Computed values

compound & case & functional & remark & result \\
\hline
reaction NiCp(NO)* → Ni(NO)* + (Cp)* on Al-terminated Ni2Al3(10-11) & - & harmonic transition-state theory on optB88-vdW//rev-vdW-DF2 & the same calculation in rev-vdW-DF2 missed its lab check on barriers; it probably has a faster way to split; no saddle, and the path may rise further & log10 of the forward rate coefficient in s⁻¹ at 200 °C 10.1; log10 of the forward rate coefficient in s⁻¹ at 300 °C 10.6; log10 of the forward rate coefficient in s⁻¹ at 400 °C 11.0; log10 of the probability of reaction per surface impingement from the gas at 300 °C 0.0 \\
reaction Sc(acac)3* → Sc(acac)2* + acac* on Al/Sc-terminated Al3Sc(111) precovered with 15.3 Al per nm² & 2.03 nm² cell, acac: acetylacetonate & harmonic transition-state theory on rev-vdW-DF2 & this method missed its lab check on clean surfaces' barriers; the surface itself rearranges; an adsorbed state may be short-lived; the barrier may be far too high, as the path may not begin at the reactant's lowest pose; DFT didn't follow the whole path; may be too fast, as any rise to the separated fragments isn't counted & log10 of the forward rate coefficient in s⁻¹ at 200 °C 7.3; log10 of the forward rate coefficient in s⁻¹ at 300 °C 8.5; log10 of the forward rate coefficient in s⁻¹ at 400 °C 9.3 \\
reaction Ru(EtCp)(dmpd)* → Ru(CH3C(CH2)CHC(CH2)CH2)(EtCp)* + H* on Ru(10-15) precovered with 11.8 H per nm² & 1.69 nm² cell, dmpd: 2,4-dimethylpentadienyl & harmonic transition-state theory on optB88-vdW//rev-vdW-DF2 & the same calculation in rev-vdW-DF2 missed its lab check on clean surfaces' barriers; may be too fast, as any rise to the separated fragments isn't counted & log10 of the forward rate coefficient in s⁻¹ at 200 °C 4.9; log10 of the forward rate coefficient in s⁻¹ at 300 °C 6.3; log10 of the forward rate coefficient in s⁻¹ at 400 °C 7.3; log10 of the reactive sticking coefficient at 300 °C, neglecting site blocking by the layer 0.0 \\
H loss from SiH2I2* to give SiHI2* and H* on the Si-terminated (10-12) facet of NbSi2 already carrying 6.5 Br adatoms per nm² & slab cell with a surface area of 1.53 nm² & harmonic transition-state theory on RPBE//rev-vdW-DF2 & the surface itself rearranges; the layer rearranges into a higher form than its reference, and a lower one may exist; the barrier may be far too high, as the top wasn't joined to the reactant; no saddle, as the path falls straight to the products; the reactant is unbound in this method, so this means little & log10 of the forward rate coefficient in s⁻¹ at 200 °C -10.1; log10 of the forward rate coefficient in s⁻¹ at 300 °C -6.1; log10 of the forward rate coefficient in s⁻¹ at 400 °C -3.4 \\
the reaction Al(CH3)2Cl* → Al(CH3)2* + Cl* on Al-terminated NiAl(100) & - & harmonic transition-state theory on RPBE//rev-vdW-DF2 & it probably has a faster way to split & log10 of the forward rate coefficient in s⁻¹ at 200 °C 11.4; log10 of the forward rate coefficient in s⁻¹ at 300 °C 11.6; log10 of the forward rate coefficient in s⁻¹ at 400 °C 11.8; log10 of the backward rate constant in site⁻¹ s⁻¹ at 300 °C and unit coverages 8.9; log10 of the probability of reaction per surface impingement from the gas at 300 °C 0.0 \\
decomposition of chemisorbed or physisorbed SiCl2F2 to surface-bound SiCl2F and F on Si/Ti-terminated Ti5Si3(0001) & - & harmonic transition-state theory on optB88-vdW//rev-vdW-DF2 & the same calculation in rev-vdW-DF2 missed its lab check on barriers; the program warned about an electronic state; the barrier may be too low, as DFT didn't follow the whole path; it probably has a faster way to split & log10 of the forward rate coefficient in s⁻¹ at 200 °C 10.7; log10 of the forward rate coefficient in s⁻¹ at 300 °C 11.1; log10 of the forward rate coefficient in s⁻¹ at 400 °C 11.3; log10 of the backward rate constant in site⁻¹ s⁻¹ at 300 °C and unit coverages -1.7; log10 of the probability of reaction per surface impingement from the gas at 300 °C 0.0 \\
the reaction MoO2I2* + H* → MoO2I* + HI* on Mo(110) precovered with 10.7 H per nm² & 1.12 nm² cell & harmonic transition-state theory on r2SCAN+rVV10//rev-vdW-DF2 & the same calculation in rev-vdW-DF2 missed its lab check on clean surfaces' barriers; it may split as it lands; the path's real top is probably higher; only an estimate, as no saddle converged; may be too fast, as any rise to the separated fragments isn't counted & log10 k_fwd (s⁻¹ per site, unit coverages) at 200 °C -14.6; log10 k_fwd (s⁻¹ per site, unit coverages) at 300 °C -9.7 \\
the reaction N2H4* + Cl* → NH2NH* + HCl* on Ir(111) precovered with 7.8 Cl per nm² & 1.03 nm² cell & harmonic transition-state theory on optB88-vdW//rev-vdW-DF2 & the same calculation in rev-vdW-DF2 missed its lab check on clean surfaces' barriers; the layer rearranges into a higher form than its reference, and a lower one may exist; the barrier may be too high, as the path starts above the reactants' lowest state; the search may have missed a lower arrangement of the layer & log10 k_fwd (s⁻¹ per site, unit coverages) at 200 °C 3.2; log10 k_fwd (s⁻¹ per site, unit coverages) at 300 °C 5.1; log10 k_fwd (s⁻¹ per site, unit coverages) at 400 °C 6.4 \\
step in which adsorbed CH3OH and adsorbed Cl react to give adsorbed CH3O and adsorbed HCl on Rh(100) & - & harmonic transition-state theory on rev-vdW-DF2 & this method missed its lab check on barriers; freeing the products takes more than this barrier; the path's real top is probably higher; only an estimate, as no saddle converged; a reactant or product has no intact minimum & log10 k_fwd (s⁻¹ per site, unit coverages) at 200 °C 0.2; log10 k_fwd (s⁻¹ per site, unit coverages) at 300 °C 2.6; log10 k_fwd (s⁻¹ per site, unit coverages) at 400 °C 4.3 \\
the reaction SiCH3* + H* → CH4* + Si* on Pt(111) & - & harmonic transition-state theory on r2SCAN+rVV10//rev-vdW-DF2 & the same calculation in rev-vdW-DF2 missed its lab check on barriers & log10 k_fwd (s⁻¹ per site, unit coverages) at 200 °C -11.7; log10 k_fwd (s⁻¹ per site, unit coverages) at 300 °C -7.4; log10 k_fwd (s⁻¹ per site, unit coverages) at 400 °C -4.4; log10 of the backward rate constant in site⁻¹ s⁻¹ at 300 °C and unit coverages 0.4 \\
CH2CCH2* → CH2CCH* + H* on the Mo/Si-terminated (110) surface of tetragonal MoSi2 & - & harmonic transition-state theory on RPBE//rev-vdW-DF2 & - & log10 of the forward rate coefficient in s⁻¹ at 200 °C 7.7; log10 of the forward rate coefficient in s⁻¹ at 300 °C 8.7; log10 of the forward rate coefficient in s⁻¹ at 400 °C 9.4; log10 of the backward rate constant in site⁻¹ s⁻¹ at 300 °C and unit coverages 9.2; log10 of the probability of reaction per surface impingement from the gas at 300 °C 0.0 \\
reaction AlI3* → AlI2* + I* on Al-terminated θ-CuAl2(001) precovered with 15.7 Al per nm² & slab cell with a surface area of 1.46 nm² & harmonic transition-state theory on rev-vdW-DF2 & this method missed its lab check on clean surfaces' barriers; an adsorbed state may be short-lived; may be too fast, as any rise to the separated fragments isn't counted & log10 of the forward rate coefficient in s⁻¹ at 200 °C 10.8; log10 of the forward rate coefficient in s⁻¹ at 300 °C 11.1; log10 of the forward rate coefficient in s⁻¹ at 400 °C 11.3 \\
C2H4* → CH2CH* + H* step on a η2-CuAl(001) slab with Al/Cu termination, Miller indices referred to axes b < c < a & - & harmonic transition-state theory on rev-vdW-DF2 & this method missed its lab check on barriers & log10 of the forward rate coefficient in s⁻¹ at 200 °C 0.4; log10 of the forward rate coefficient in s⁻¹ at 300 °C 2.6; log10 of the forward rate coefficient in s⁻¹ at 400 °C 4.2; log10 of the backward rate constant in site⁻¹ s⁻¹ at 300 °C and unit coverages 8.8; log10 of the probability of reaction per surface impingement from the gas at 300 °C -2.4 \\
reaction Mo(NH3)Cp2* → Mo(NH2)Cp2* + H* on Mo/N-terminated β-Mo2N(001) & - & harmonic transition-state theory on RPBE//rev-vdW-DF2 & an adsorbate's ring lies on the surface, and has nearly left its metal & log10 of the forward rate coefficient in s⁻¹ at 200 °C 3.4; log10 of the forward rate coefficient in s⁻¹ at 300 °C 4.9; log10 of the forward rate coefficient in s⁻¹ at 400 °C 5.9; log10 of the backward rate constant in site⁻¹ s⁻¹ at 300 °C and unit coverages -3.1 \\
reaction Ni(iPr-amd)2* → Ni(iPr-amd)* + iPr-amd* on Ni/Si-terminated NiSi(111) precovered with 3.9 I per nm² & 1.54 nm² cell, iPr-amd: N,N'-diisopropylacetamidinate & harmonic transition-state theory on optB88-vdW//rev-vdW-DF2 & the same calculation in rev-vdW-DF2 missed its lab check on clean surfaces' barriers; the surface itself rearranges; the layer rearranges into a higher form than its reference, and a lower one may exist; close to its periodic image, so may depend on the cell's size; the path may rise further; a lower path may have been missed; getting through the layer probably has a higher barrier; only an estimate, as no saddle converged; may be too fast, as any rise to the separated fragments isn't counted & log10 of the forward rate coefficient in s⁻¹ at 200 °C 2.4; log10 of the forward rate coefficient in s⁻¹ at 300 °C 3.2; log10 of the forward rate coefficient in s⁻¹ at 400 °C 3.7; log10 of the reactive sticking coefficient at 300 °C, neglecting site blocking by the layer -1.0 \\
reaction Al(EtCp)(CH3)* → Al(CH3)* + (EtCp)* on Al/Co-terminated CoAl(110) & - & harmonic transition-state theory on RPBE//rev-vdW-DF2 & an adsorbate's ring lies on the surface, and has nearly left its metal & log10 of the forward rate coefficient in s⁻¹ at 200 °C 9.1; log10 of the forward rate coefficient in s⁻¹ at 300 °C 9.8; log10 of the forward rate coefficient in s⁻¹ at 400 °C 10.3 \\
the reaction SiCl4* → SiCl3* + Cl* on Co/Si-terminated CoSi(100) precovered with 6.8 Cl per nm² & 1.17 nm² cell & harmonic transition-state theory on RPBE//rev-vdW-DF2 & the surface itself rearranges; the layer rearranges into a higher form than its reference, and a lower one may exist; DFT didn't follow the whole path; may be too fast, as any rise to the separated fragments isn't counted; the reactant is unbound in this method, so this means little & log10 of the forward rate coefficient in s⁻¹ at 200 °C -23.5; log10 of the forward rate coefficient in s⁻¹ at 300 °C -17.5; log10 of the forward rate coefficient in s⁻¹ at 400 °C -13.2 \\
O transfer to the surface (WO2Cl2* → WOCl2* + O*) on the Si-terminated (112) slab of tetragonal WSi2 with a preadsorbed I layer of 5.6 atoms nm⁻² & slab cell with a surface area of 1.24 nm² & harmonic transition-state theory on r2SCAN+rVV10//rev-vdW-DF2 & the same calculation in rev-vdW-DF2 missed its lab check on clean surfaces' barriers; the surface itself rearranges; the layer rearranges into a lower form than its reference; an adsorbed state may be short-lived; counts from the reactant's rearranged layer; the top may be too high, as its layer is in a higher form than the reactant's; may include a further rebuilding of the surface; may be too fast, as any rise to the separated fragments isn't counted & log10 of the forward rate coefficient in s⁻¹ at 200 °C 4.7; log10 of the forward rate coefficient in s⁻¹ at 300 °C 6.2; log10 of the forward rate coefficient in s⁻¹ at 400 °C 7.2 \\
the reaction Hf(NH)I4* → Hf(HI)NI3* on Hf/N-terminated HfN(100) & - & harmonic transition-state theory on rev-vdW-DF2 & this method missed its lab check on barriers; the path's real top is probably higher; only an estimate, as no saddle converged & log10 of the forward rate coefficient in s⁻¹ at 200 °C -7.2; log10 of the forward rate coefficient in s⁻¹ at 300 °C -3.6; log10 of the forward rate coefficient in s⁻¹ at 400 °C -1.0; common logarithm of the rate constant of the back reaction in s⁻¹ at 300 °C 12.5 \\
SiI2N(CH3)2* → N(CH3)2* + SiI2* on HfSi(210) (Si-term., b < c < a) & - & harmonic transition-state theory on optB88-vdW//rev-vdW-DF2 & the same calculation in rev-vdW-DF2 missed its lab check on barriers; only an estimate, as no saddle converged & log10 of the forward rate coefficient in s⁻¹ at 200 °C 9.2; log10 of the forward rate coefficient in s⁻¹ at 300 °C 9.7; log10 of the forward rate coefficient in s⁻¹ at 400 °C 10.1; log10 of the backward rate constant in site⁻¹ s⁻¹ at 300 °C and unit coverages 10.5 \\
the reaction SiCl3I* → SiCl2I* + Cl* on Co/Si-terminated CoSi2(110) & - & harmonic transition-state theory on RPBE//rev-vdW-DF2 & a lower path, on which other bonds change too, may exist; the reactant is unbound in this method, so this means little & log10 of the forward rate coefficient in s⁻¹ at 200 °C 1.7; log10 of the forward rate coefficient in s⁻¹ at 300 °C 3.7; log10 of the forward rate coefficient in s⁻¹ at 400 °C 5.2 \\
the reaction Ni(tmeda)Cl* → NiCl* + tmeda* on Ni(111) & tmeda: tetramethylethylenediamine & harmonic transition-state theory on optB88-vdW//rev-vdW-DF2 & the same calculation in rev-vdW-DF2 missed its lab check on barriers; only an estimate, as no saddle converged & log10 of the forward rate coefficient in s⁻¹ at 200 °C -0.3; log10 of the forward rate coefficient in s⁻¹ at 300 °C 2.0; log10 of the forward rate coefficient in s⁻¹ at 400 °C 3.7; log10 of the backward rate constant in site⁻¹ s⁻¹ at 300 °C and unit coverages 9.0 \\